## Ta3N2 (No. 167)
DFT-PBEsol results
average DOS within approximately ±0.2 eV of the Fermi level: 0.450 states/eV per atom
G_VRH: 146.6 GPa
Young's modulus (Voigt–Reuss–Hill average): 381.4 GPa
second-order elastic constant C11: 519.2 GPa
second-order elastic constant C12: 202.4 GPa
second-order elastic constant C13: 238.5 GPa

## TaRu3Ge2 (No. 123), uniaxially strained by +0.8% along [001]
DFT-PBEsol results
average DOS within approximately ±0.2 eV of the Fermi level: 0.593 states/eV per atom
axial stress under uniaxial loading (tensile positive): 1.833 GPa

## LaCuO3 (R-3c), -1.2% uniaxial strain along [0001]
r2SCAN+SOC results
average DOS within approximately ±0.2 eV of the Fermi level: 0.254 states/eV per atom
total energy per atom referenced to zero strain: 1.147 meV/atom
axial stress under uniaxial loading (tensile positive): -2.674 GPa

## PtAg2In (No. 119)
AM05 results
average DOS within approximately ±0.2 eV of the Fermi level: 0.328 states/eV per atom
mean carrier speed at the Fermi energy: 10.87 10⁵ m/s

## Sc4As3Sb (Cmmm)
DFT-r2SCAN results
average DOS within approximately ±0.2 eV of the Fermi level: 0.117 states/eV per atom
G_VRH: 54.02 GPa
Young's modulus (Voigt–Reuss–Hill average): 133.8 GPa
ν (Hill average): 0.239
aggregate compressional wave velocity V_P: 5.603 km/s
transverse sound velocity v_t of the polycrystalline aggregate: 3.283 km/s

## tetragonal diplatinum silicide, strained +5.4% in shear between [110] and [001]
DFT-PBEsol results
average DOS within approximately ±0.2 eV of the Fermi level: 0.248 states/eV per atom
mean carrier speed at the Fermi energy: 10.37 10⁵ m/s
total energy per atom referenced to zero strain: 8.635 meV/atom
shearing stress: 3.413 GPa

## YRh2Sn (No. 139)
MGGAC results
average DOS within approximately ±0.2 eV of the Fermi level: 0.366 states/eV per atom
mean carrier speed at the Fermi energy: 5.766 10⁵ m/s

## CaNi2Al (R-3m)
DFT-r2SCAN results
average DOS within approximately ±0.2 eV of the Fermi level: 0.587 states/eV per atom
mean carrier speed at the Fermi energy: 4.635 10⁵ m/s
Drude plasma energy ħω_p averaged over directions: 5.277 eV
ω_p (basal plane): 6.174 eV
ω_p ∥ c: 2.704 eV
direction-averaged ρλ: 10.48 10⁻¹⁶ Ω m²

## WO2 (Fm-3m), +1% biaxial strain in the (001) plane, other dimensions held
MS-B86bl results
average DOS within approximately ±0.2 eV of the Fermi level: 1.558 states/eV per atom
mean carrier speed at the Fermi energy: 1.904 10⁵ m/s
total energy per atom referenced to zero strain: 3.552 meV/atom
average in-plane stress (σ_xx + σ_yy)/2 (tensile > 0): 6.107 GPa

## LaPd5P (P4/mmm)
DFT (LDA) results
average DOS within approximately ±0.2 eV of the Fermi level: 0.432 states/eV per atom

## NbSi (No. 225)
sX-LDA results
average DOS within approximately ±0.2 eV of the Fermi level: 0.570 states/eV per atom
mean carrier speed at the Fermi energy: 6.710 10⁵ m/s

## Zr2AuCu (No. 139)
DFT-PBEsol results
average DOS within approximately ±0.2 eV of the Fermi level: 1.000 states/eV per atom
mean carrier speed at the Fermi energy: 4.899 10⁵ m/s
G_VRH: 30.45 GPa
Young's modulus (Voigt–Reuss–Hill average): 84.81 GPa
second-order elastic constant C11: 158.1 GPa
second-order elastic constant C12: 96.64 GPa